- orthorhombic K2Ir3Ge3 [#63]: r²SCAN volume 22.8 Å³ per atom
- Sr6CaAl4O12Te [P4/mmm]: r²SCAN formation energy -3.09 eV per atom
- hexagonal La3Mg3Ni2Al [#189]: GGA-PBEsol magnetic moment 0.00 μB per atom
- tetragonal K2PdSi5S12 [#85], substitutional P impurity at the S site: the study of a defect (r2SCAN, against HSE06's band edges, with one trapped carrier's self-interaction removed) defect's formation energy in mid-gap, under the growth that favours it 1.66 eV, peak energy of the acceptor's emission 1.61 eV
- monoclinic Sr2Mg3Se5 (001) surface [#10]: r2SCAN+rVV10 surface energy 0.43 J/m²
- triclinic Ti9O17 (10-4) surface [#2]: r2SCAN+U adsorption energy of H2O on a metal or metalloid ion -1.62 eV, adsorption energy of NH3 on a metal or metalloid ion -1.67 eV, adsorption energy of H2O on a metal or metalloid ion less that of NH3 0.05 eV
- rhombohedral Mn2CrSbO6 (0001) surface [#155]: r2SCAN+U surface energy 0.67 J/m²
- rhombohedral PdSnTe3 [#166]: HSE theoretical band gap 0.00 eV
- rhombohedral ordered Ge0.5Si0.5 (10-17) surface [#166]: r²SCAN surface energy 1.22 J/m²
- cubic Cs2Ba2Te3 [#199]: r2SCAN+rVV10 formation energy -1.69 eV per atom
- orthorhombic Sc2Hf2Zr3NbN8 [#65]: DFT-LDA bulk modulus 285 GPa
- rhombohedral BiAlO3: r²SCAN shear modulus 72 GPa, Young's modulus 183 GPa